Compound	System	Method	Remark	Result
α-cristobalite SiO2(101) with 4.9 single silanols per nm²	reaction O-AlMe2* + O3 → O-AlMe(CH2-OOOH)* (oxidant's insertion; following O-H* + AlMe3 → O-AlMe2* + CH4; the grafted Al is bonded to one O and one OH of the surface), 1.63 nm² cell	transition-state theory on HSE06-D3(BJ)//r²SCAN+rVV10	not checked against measurements; a lower path may exist; one determinant describes ozone poorly	log10 k (s⁻¹) for barrier crossing from the adsorbed state, 300 °C 7.5; log10 k (s⁻¹) for barrier crossing from the adsorbed state, 400 °C 8.2
Si(100)-2×1 with both atoms of every dimer capped by a single H	reaction Si-H* + Zr(NMe2)4 → Si-Zr(NMe2)3* + HNMe2 (ligand exchange on a hydrogen-ended surface), A = 1.18 nm² per surface cell	transition-state theory on ωB97M-V//r²SCAN+rVV10	not checked against measurements	log10 k (s⁻¹) for barrier crossing from the adsorbed state, 100 °C 2.5; log10 k (s⁻¹) for barrier crossing from the adsorbed state, 200 °C 4.5; log10 k (s⁻¹) for barrier crossing from the adsorbed state, 300 °C 5.9; log10 k (s⁻¹) for barrier crossing from the adsorbed state, 400 °C 6.8
2×1-reconstructed Si0.5Ge0.5(100) surface, one H per dimer atom	etch step (*Ge)Ge(OH)3 + H2O(g) + H2O(g) → *GeH + Ge(OH)4(g) + H2O(g) (H2O breaking the last Ge-Ge back bond, with a second H2O as the proton's relay; once the site has reacted with 2 H2O), surface area of 1.22 nm² per cell	transition-state theory on RPBE//r²SCAN+rVV10	r2SCAN+rVV10 missed its lab check on barriers; a higher saddle may lie on the way; a lower path may exist; one random arrangement of the alloy	log10 k (k in s⁻¹) at 25 °C, starting from the adsorbed state -17.7; log10 k (k in s⁻¹) at 250 °C, starting from the adsorbed state -5.2; log10 k (k in s⁻¹) at 600 °C, starting from the adsorbed state 1.5
(0001) surface of β-Si3N4 covered by 6.0 NH2 and 6.0 NH per nm²	reaction N-Ta(NMe2)4* + NH3 → N-Ta(NH2)(NMe2)3* + HNMe2 (co-reactant's ligand exchange; following N-H* + Ta(NMe2)5 → N-Ta(NMe2)4* + HNMe2; the grafted Ta is bonded to one NH of the surface), A = 1.50 nm² per surface cell	transition-state theory on rev-vdW-DF2//r²SCAN+rVV10	r2SCAN+rVV10 missed its lab check on barriers	log10 k (s⁻¹) for barrier crossing from the adsorbed state, 300 °C 3.8; log10 k (s⁻¹) for barrier crossing from the adsorbed state, 400 °C 4.8
hydrogen-terminated germanium (110) with one Ge-H bond per top-layer atom	etch step (*Ge)(*GeH)GeF2 + HF(g) + H2O(g) → (*Ge)GeF3 + *GeH2 + H2O(g) (HF breaking the Ge-Ge chain bond, with H2O as the proton's relay; once the site has reacted with 1 HF), simulation cell of 1.36 nm²	transition-state theory on rev-vdW-DF2//r²SCAN+rVV10	r2SCAN+rVV10 missed its lab check on barriers	log₁₀ of the surface reaction rate constant k (s⁻¹) from the adsorbed state at 25 °C -12.1; log₁₀ of the surface reaction rate constant k (s⁻¹) from the adsorbed state at 250 °C -2.1; log₁₀ of the surface reaction rate constant k (s⁻¹) from the adsorbed state at 600 °C 3.2
hydroxylated monoclinic HfO2(001), with 7.6 bridging OH per nm²	reaction O-H* + O-Hf(NEtMe)3* → (O)2Hf(NEtMe)2* + HNEtMe (later ligand exchange; following O-H* + Hf(NEtMe)4 → O-Hf(NEtMe)3* + HNEtMe; the grafted Hf is bonded to two O and one OH of the surface), 1.06 nm² cell	transition-state theory on RPBE//r²SCAN+rVV10	r2SCAN+rVV10 missed its lab check on barriers	log10 k (k in s⁻¹) at 100 °C 10.2; log10 k (k in s⁻¹) at 200 °C 10.8; log10 k (k in s⁻¹) at 300 °C 11.1; log10 k (k in s⁻¹) at 400 °C 11.4
4H-SiC(0001), with one OH on each top Si atom	reaction O-H* + MoO2Cl2 → O-MoO2Cl* + HCl (first ligand exchange), A = 0.98 nm² per surface cell	transition-state theory on rev-vdW-DF2//r²SCAN+rVV10	r2SCAN+rVV10 missed its lab check on barriers; a higher saddle may lie on the way; on the hexagonally stacked one of this polytype's two terraces	log10 k (s⁻¹) for barrier crossing from the adsorbed state, 300 °C 4.9; log10 k (s⁻¹) for barrier crossing from the adsorbed state, 400 °C 5.8